According to HSE03, tetragonal PtNiAl<sub>2</sub> (I-4m2) has a theoretical band gap of 0.0 eV.